{"formula": "α-cristobalite SiO2(101) surface with 4.9 single silanol groups per nm²", "case": "band of the Si-O stretch of OH bonded to Si (mixed with the motion of the slab's own bonds; the highest in wavenumber of 3 such; one mode per cell) at the reacting site after the step O-H* + Si(nPr)(OMe)3 → O-Si(OMe)3* + C3H8, simulation cell of 1.6 nm²", "xc": "PBEsol", "remark": "the product may have lower forms", "average interatomic distance in the bonds that stretch [angstrom]": 1.613}